{"compound": "YSnF7", "space_group": "P21", "system": "La substituting for Y, 1 in 4", "method": "r2SCAN", "remark": "doubtful: it includes the strain energy of another functional's geometry", "energy of substitution [eV]": 0.2}
{"compound": "In2Ga2BAs5", "space_group": "Cm, monoclinic", "system": "N_As (site 2 of 5), 1-in-15 replacement", "method": "PET-MAD-S 1.6 (machine-learned potential)", "energy of substitution [eV]": 1.0}
{"compound": "hexagonal-diamond germanium", "space_group": "P63/mmc, hexagonal", "system": "Pt_Ge, 1-in-36 replacement", "method": "optPBE-vdW", "remark": "doubtful: it includes the strain energy of another functional's geometry", "energy of substitution [eV]": 0.1}
{"compound": "HgAl2S4", "space_group": "I-4", "system": "Cd substituting for Al (site 1 of 2), 1 in 10", "method": "r2SCAN", "energy of substitution [eV]": 3.1}
{"compound": "Ca3Pd2Au7", "space_group": "C2/m, monoclinic", "system": "Sr_Ca (20-fold site), 1-in-9 replacement", "method": "vdW-DF-C09", "remark": "doubtful: it includes the strain energy of another functional's geometry", "energy of substitution [eV]": -0.4}
{"compound": "Hf2GaC", "space_group": "P63/mmc", "system": "In substituting for Ga, 1 in 8", "method": "MACE-MPA-0 (machine-learned potential)", "energy of substitution [eV]": 0.3}
{"compound": "ilmenite-type MgGeO3", "space_group": "R-3", "system": "Er substituting for Mg, 1 in 8", "method": "PBEsol", "energy of substitution [eV]": 0.3}
{"compound": "Mg3La2Zn3", "space_group": "R3m", "system": "Al substituting for Zn (site 1 of 3), 1 in 12", "method": "r2SCAN", "energy of substitution [eV]": 0.2}
{"compound": "Ca2RhNi3Sb4", "space_group": "C222", "system": "Pd substituting for Ni (4-fold site), 1 in 9", "method": "r2SCAN", "energy of substitution [eV]": -0.8}
{"compound": "TlSe-type InGaTe2", "system": "Hf_In, 1-in-8 replacement", "method": "PBEsol", "remark": "doubtful: the cell's symmetry or starting geometry may have kept it from a lower structure", "energy of substitution [eV]": 0.6}
{"compound": "MnCo2Ge", "space_group": "Fm-3m, cubic", "system": "Li_Ge, 1-in-8 replacement", "method": "r2SCAN+rVV10", "energy of substitution [eV]": 2.3}
{"compound": "Nb2CSb", "space_group": "R-3m, rhombohedral", "system": "Ge_Sb, 1-in-13 replacement", "method": "TM", "remark": "doubtful: it includes the strain energy of another functional's geometry", "energy of substitution [eV]": -0.1}